First-principles data

Crystal; Space group; System; measured; Method; Remark; Calculated E_g [eV]
Pd10Au2SeS; I4/mmm; +1% uniaxial strain along [001]; -; r2SCAN meta-GGA; -; 0.00
hexagonal WSi2; -; +2% uniaxial deformation along [0001]; WSi2 (hexagonal, P6222): band gap = 0.4 eV (film, from temperature dependence of resistivity, resistivity versus temperature); M06-2X; -; 2.65
PbSnMgTe3; Imm2; +3% biaxial strain in the (100) plane; -; QSGW; -; 0.43
trigonal Al4N2AsBi; P3m1, No. 156; P = 10 GPa; -; MS2; -; 0.00
triclinic C52H62Si2; P-1, No. 2; -; -; HSE06+D3(BJ); -; 0.89
Hf4MgC2As; P-6m2; -0.8% uniaxial strain along [0001]; -; DFT (PBEsol); -; 0.00
trigonal K2MgCoH6; P-3m1, No. 164; P = 5 GPa; -; HSE06 hybrid DFT; -; 0.00
PbZrN2; R-3m; -; -; HSE06 hybrid DFT; -; 0.56
CaC2-II; C2/c; -; -; HSE12s; -; 3.37
monoclinic Pb6CdSnSe8; P2/m, No. 10; -; -; HSE06 hybrid DFT; -; 0.48
orthorhombic Na2H11PO8; Pmn2_1, No. 31; +3% uniaxial deformation along [100]; -; HSE06+D3(BJ); -; 7.12
orthorhombic Cl; Cmce, No. 64; +2.25% [100] uniaxial strain, lateral dimensions fixed; -; DSH; doubtful: the step to a band edge, which was taken from another method's bands, may not hold here; 6.61